DFT results

- Zn3InAlSe3S3 [P1]: PBEsol+D3(BJ) (remark: doubtful: it includes the strain energy of another functional's geometry) mixing enthalpy with respect to R3 Zn3InAlSe6 and R3 Zn3InAlS6 3.584 meV/atom